DFT results

## WGeO4 [Pnna], (010)-plane biaxial strain: +1%
GGA-PBE results
hole effective mass (harmonic mean over directions): 3.029 mₑ
strain energy: 0.975 meV atom⁻¹
⟨σ∥⟩ (tension positive): 1.426 GPa

## Sc2BiAlO6 [Cm]
GGA-PBE results
hole effective mass (harmonic mean over directions): 1.235 mₑ

## AuBiTe2O8 [P2]
GGA-PBEsol results
hole effective mass (harmonic mean over directions): 2.474 mₑ

## Cs2Pb2Cl3Br3 [P-4m2], at 2 GPa
r²SCAN results
hole effective mass (harmonic mean over directions): 0.155 mₑ

## ordered Ga0.4Al0.6P0.6As0.4 [Cm], (100) biaxial strain, ε∥ = -4.5%, ε⊥ = 0
LDA results
hole effective mass (harmonic mean over directions): 0.268 mₑ
strain energy: 58.98 meV atom⁻¹
⟨σ∥⟩ (tension positive): -11.02 GPa

## α-quartz GeO2, +1.5% [1-100] uniaxial strain, lateral dimensions fixed
GGA-PBEsol results
remark: doubtful
hole effective mass (harmonic mean over directions): 5.309 mₑ

## ordered Si0.5Ge2.5N4 [Pm], (001)-plane biaxial strain: -1.5%
r²SCAN results
remark: doubtful
hole effective mass (harmonic mean over directions): 3.705 mₑ

## TiSnSi2O8 [P3], at 4 GPa
r²SCAN results
hole effective mass (harmonic mean over directions): 2.620 mₑ